ωB97X-D3(BJ) predicts that the gas-phase ligand exchange MgCp2 + AlH3 → MgHCp + AlH2Cp has a length of the newly formed Mg–H bond in the first product of 1.70 Å, a Mayer bond order of the new Mg-H bond in the first product of 0.97, a net atomic charge of Mg in the first product by Hirshfeld partitioning of 0.46 e, an interatomic distance R(Al-C) of the newly created bond in the second product of 2.23 Å, a Mayer's bond order for the new aluminum-carbon bond in the second-listed product of 1.88 and a Hirshfeld atomic charge of Al in the second reaction product of 0.40 e.